Simulation summary

- monoclinic NaSbSe2 in C2/c: DFT-HSE06 calculated band gap 1.07 eV; vs experimental value: NaSbSe2 (Fm-3m): band gap = 1.3 eV (298 K, approximate)